PBE run on Br1 Cl3 O4 Y4 (P4mm) finished: formation energy = -3.0 eV atom⁻¹
HSEsol run on Cs2 Na1 P7 (P1) finished: V/N = 29 Å³ per atom
PBE run on Fe2 H2 O7 Sr3 (I4/mmm) finished: mass density = 4.06 g/cc, signed distance to the hull of all other phases (positive above) = 41 meV/atom, atomisation energy per atom = 4.86 eV atom⁻¹
r2SCAN run on C1 N1 Ta1 V1 (R3m) finished: magnetization M = 0.0 Bohr magnetons per atom
PBE run on In1 Pr1 Te2 (R-3m) finished: V/N = 37 Å³ per atom
r2SCAN+rVV10 run on CsVH3 (Ama2) finished: mass density = 3.37 g/cc, signed distance to the hull of all other phases (positive above) = 259 meV/atom, atomisation energy per atom = 2.65 eV atom⁻¹
r2SCAN+rVV10 run on C2 S2 Th3 (R-3m) finished: magnetization M = 0.0 Bohr magnetons per atom
HSE06 run on Au1 Br2 Cs1 (I4/mcm) finished: theoretical energy gap = 4.1 eV
PBE run on Na1 Nb2 O4 (Pnnm) finished: formation energy = -2.4 eV atom⁻¹
r2SCAN+rVV10 run on Ba3 Cl2 In2 S5 (Amm2) finished: mass density = 4.26 g/cc, atomisation energy per atom = 4.42 eV atom⁻¹
r2SCAN+U run on F3 Mn1 (C2/c) finished: max. atomic moment = 3.30 Bohr magnetons, magnetization = 0.92 T, magnetic energy difference ΔE = E_other − EFM (lowest-energy other order) = 8 meV per magnetic atom [expt.: ordered moment = 4 μB (monoclinic, for Mn, 4.2 K)]
r2SCAN+rVV10 run on LuYCl6 (Cc) finished: mass density = 3.41 g/cc, signed distance to the hull of all other phases (positive above) = 11 meV/atom, atomisation energy per atom = 4.75 eV atom⁻¹
r2SCAN run on B1 Lu1 Ni4 Sn1 (F-43m) finished: formation energy = 0.0 eV atom⁻¹
r2SCAN run on Al3 Sn3 Yb2 (Pmmm) finished: magnetization M = 0.0 Bohr magnetons per atom
HSE06 run on NaCa2ScS4 (Cmmm) finished: theoretical energy gap = 3.0 eV
r2SCAN run on half-Heusler LuNiSb (F-43m) finished: mass density = 9.79 g/cc, signed distance to the hull of all other phases (positive above) = -149 meV/atom, atomisation energy per atom = 4.80 eV atom⁻¹
PBE run on Tl8TeSe3 (P-4) finished: V/N = 35 Å³ per atom
r2SCAN+rVV10 run on cubic perovskite BaZrS3 finished: mass density = 4.28 g/cc, signed distance to the hull of all other phases (positive above) = 36 meV/atom, atomisation energy per atom = 5.61 eV atom⁻¹
r2SCAN+rVV10 run on Au1 K1 S2 Zn1 (Cmme) finished: V/N = 24 Å³ per atom
r2SCAN+rVV10 run on KPbF3 (Cmcm) finished: magnetization M = 0.0 Bohr magnetons per atom
r2SCAN run on La2 O6 Ti1 Zn1 (R-3) finished: magnetization M = 0.0 Bohr magnetons per atom
r2SCAN run on Mg1 Si2 Y2 (P4/mbm) finished: mass density = 3.94 g/cc, signed distance to the hull of all other phases (positive above) = -66 meV/atom, atomisation energy per atom = 4.64 eV atom⁻¹, density of states at the Fermi level = 0.29 per eV per atom
r2SCAN+U run on spinel NiFe2O4 (Fd-3m) finished: formation energy = -1.5 eV atom⁻¹ [expt.: formation enthalpy = -258.1 kcal/mol (trevorite)]
r2SCAN run on Fe1 La1 Ni4 (P6_222) finished: V/N = 14 Å³ per atom
r2SCAN+U run on Ni6 O8 Zn1 (Cmmm) finished: mass density = 6.29 g/cc
HSE06 run on KHS (P21/m) finished: theoretical energy gap = 4.4 eV
r2SCAN+U run on Co3 Li2 O6 (C2/m) finished: V/N = 9 Å³ per atom
r2SCAN+rVV10 run on Co1 Mn3 Te4 (I-42m) finished: mass density = 5.15 g/cc, signed distance to the hull of all other phases (positive above) = 72 meV/atom, atomisation energy per atom = 3.55 eV atom⁻¹
r2SCAN+rVV10 run on Cu1 K1 Sb2 Se4 (Cmcm) finished: mass density = 5.33 g/cc, signed distance to the hull of all other phases (positive above) = 31 meV/atom, atomisation energy per atom = 3.18 eV atom⁻¹
r2SCAN run on Fe1 Ga1 U1 (P-62m) finished: mass density = 11.74 g/cc, signed distance to the hull of all other phases (positive above) = 134 meV/atom, atomisation energy per atom = 4.45 eV atom⁻¹, density of states at the Fermi level = 1.17 per eV per atom
HSE06 run on Te2 W1 (R-3m) finished: theoretical smallest direct gap = 1.41 eV
r2SCAN run on Au1 Ge1 La1 Pd1 Sn1 (P4/nmm) finished: elastic shear modulus = 25 GPa, Young's modulus = 69 GPa